Compound, Symmetry, Case, Theory, Remark, Result
cubic Laves phase Al2Sr, -, at the r2SCAN equilibrium geometry, r2SCAN meta-GGA, -, "specific Sharvin conductance, (001) plane 0.583 ×10¹⁵ S/m²; specific Sharvin conductance, (110) plane 0.559 ×10¹⁵ S/m²; specific Sharvin conductance, (111) plane 0.543 ×10¹⁵ S/m²"
B2 MgTl, Pm-3m, r2SCAN structure, r2SCAN with spin–orbit coupling, -, "specific Sharvin conductance, (001) plane 0.675 ×10¹⁵ S/m²; specific Sharvin conductance, (110) plane 0.756 ×10¹⁵ S/m²; specific Sharvin conductance, (111) plane 0.800 ×10¹⁵ S/m²"
molybdenum nickel boride, "Immm, #71", r2SCAN-optimized geometry with lattice parameters a < b < c, HSE06 hybrid DFT, -, "specific Sharvin conductance, (111) plane 0.419 ×10¹⁵ S/m²"
Ag2Al7Ca3, "R-3m, #166", at the r2SCAN equilibrium geometry, DFT (PBEsol), -, "specific Sharvin conductance, (0001) plane 0.329 ×10¹⁵ S/m²; specific Sharvin conductance, (10-10) plane 0.525 ×10¹⁵ S/m²; specific Sharvin conductance, (11-20) plane 0.540 ×10¹⁵ S/m²; specific Sharvin conductance, (10-11) plane 0.520 ×10¹⁵ S/m²"
OTi2Zr, "Cmmm, #65", r2SCAN-optimized geometry with lattice parameters c < a < b, r2SCAN meta-GGA, -, "specific Sharvin conductance, (111) plane 0.476 ×10¹⁵ S/m²"
β-MoB, Cmcm, -, TASK, not checked against measurements, "specific Sharvin conductance, (001) plane 1.23 ×10¹⁵ S/m²; specific Sharvin conductance, (100) plane 0.898 ×10¹⁵ S/m²; specific Sharvin conductance, (010) plane 0.967 ×10¹⁵ S/m²; specific Sharvin conductance, (110) plane 0.917 ×10¹⁵ S/m²; specific Sharvin conductance, (101) plane 1.05 ×10¹⁵ S/m²; specific Sharvin conductance, (011) plane 1.19 ×10¹⁵ S/m²"
Nb3Ni2Si, Fd-3m, r2SCAN structure, r2SCAN with spin–orbit coupling, -, "specific Sharvin conductance, (001) plane 0.253 ×10¹⁵ S/m²; specific Sharvin conductance, (110) plane 0.257 ×10¹⁵ S/m²; specific Sharvin conductance, (111) plane 0.260 ×10¹⁵ S/m²"
AlPtZr, "P-62c, #190", at the r2SCAN equilibrium geometry, r2SCAN with spin–orbit coupling, -, "specific Sharvin conductance, (0001) plane 0.310 ×10¹⁵ S/m²; specific Sharvin conductance, (10-10) plane 0.148 ×10¹⁵ S/m²; specific Sharvin conductance, (11-20) plane 0.149 ×10¹⁵ S/m²; specific Sharvin conductance, (10-11) plane 0.232 ×10¹⁵ S/m²"
H4Ti2Zr, "Fd-3m, #227", at the r2SCAN equilibrium geometry, DFT (PBEsol), "its Fermi surface is small, so slight doping could change this greatly", "specific Sharvin conductance, (001) plane 0.0455 ×10¹⁵ S/m²; specific Sharvin conductance, (110) plane 0.0465 ×10¹⁵ S/m²; specific Sharvin conductance, (111) plane 0.0462 ×10¹⁵ S/m²"
half-Heusler MgPdSb, -, -, RPBE, not checked against measurements, "specific Sharvin conductance, (001) plane 0.628 ×10¹⁵ S/m²; specific Sharvin conductance, (110) plane 0.615 ×10¹⁵ S/m²; specific Sharvin conductance, (111) plane 0.643 ×10¹⁵ S/m²; average Sharvin conductance per unit area over all plane orientations 0.629 ×10¹⁵ S/m²"
CaPdIn, Pnma, "r2SCAN structure, axes b < a < c", HSE06 hybrid DFT, -, "specific Sharvin conductance, (001) plane 0.347 ×10¹⁵ S/m²; specific Sharvin conductance, (100) plane 0.389 ×10¹⁵ S/m²; specific Sharvin conductance, (010) plane 0.538 ×10¹⁵ S/m²; specific Sharvin conductance, (110) plane 0.532 ×10¹⁵ S/m²; specific Sharvin conductance, (101) plane 0.381 ×10¹⁵ S/m²; specific Sharvin conductance, (011) plane 0.519 ×10¹⁵ S/m²"
LuSi, Cmcm, -, TASK, not checked against measurements, "specific Sharvin conductance, (111) plane 0.564 ×10¹⁵ S/m²; average Sharvin conductance per unit area over all plane orientations 0.460 ×10¹⁵ S/m²"